LaYPtZn in Amm2
functional: PET-MAD-S 1.6 (machine-learned potential)
remark: without LO-TO splitting
top zone-centre optical mode: 164 1/cm

Rb2SnCd2Te4 in C2/m
functional: DSH
calculated smallest direct gap: 2.122 eV

NaLiMgTe2 in P3m1
functional: PET-OMat-S (machine-learned potential)
volume: 28.7 Å³ per atom

Zr5TiO3 in P31m
functional: SevenNet-0 (machine-learned potential)
heat of formation: -1.76 eV atom⁻¹

B3N2P in Imm2
functional: MACE-MPA-0 (machine-learned potential)
volume: 8.1 Å³ per atom

CsICl2 in R-3m
functional: RPA@r2SCAN
E_mix (ref. CsCl3 and CsI3, both R-3m): -202.8 meV per atom

Sc4Ga2CN in P-3m1
functional: DFT-PBEsol
calculated energy gap: 0.00 eV

SrIr3B2 in P6/mmm, in the BaIr3B2 lattice
functional: DFT-PBEsol
average nearest-neighbor distance ⟨dNN⟩: 2.333 angstrom
average nearest-neighbor distance at the 20-coordinate Sr site: 3.225 angstrom

BaSnTeO6 in P-6c2, on the lattice of BaGeTeO6
functional: DFT-HSE06
calculated smallest direct gap: 5.440 eV

B4PAsSb2 in R3m
functional: DFT-PBEsol
remark: without LO-TO splitting
top zone-centre optical mode: 749 1/cm

In2AlN2Sb in P3m1
functional: MACE-MPA-0 (machine-learned potential)
remark: doubtful: the cell is unstable against strain in DFT
elastic stiffness c44: 8.36 GPa
Poisson's ratio from the Hill-averaged bulk and shear moduli: 0.327
polycrystalline longitudinal sound velocity: 3.685 km/s
polycrystalline transverse sound velocity: 1.867 km/s
ΘD (elastic): 226.3 K

Sc3NiCu2 in Cmmm, 8 GPa
functional: DFT-r2SCAN
cell parameter a: 4.440 angstrom
unit-cell parameter b: 13.28 angstrom
unit-cell edge length c: 3.134 angstrom
density: 5.764 g/cc
average nearest-neighbor distance ⟨dNN⟩: 2.692 angstrom
d_min(Ni–first shell): 2.669 angstrom